We ran WC on HfPb5BaO8 (Immm, orthorhombic) (remark: doubtful: it includes the strain energy of another functional's geometry) and found that its energy of formation is -1.8 eV/atom.

When Ga4CoSc5 (P4/mmm, tetragonal) is calculated with SevenNet-l3i5 (machine-learned potential), the volume is 18 Å³/atom.

When Ta on the U site in UCs2S4 (I4/mmm, tetragonal) (site fraction 1/5) is calculated with M05, the largest spin moment on one atom is 0.109 μB.

We ran DFT (PBEsol) on ScCoRhSn (Pmmm) and found that its Poisson's ratio (Hill average) is 0.348, its longitudinal speed of sound in a polycrystal is 5.073 km/s, its transverse speed of sound in a polycrystal is 2.446 km/s and its elastic Debye temperature is 329.0 K.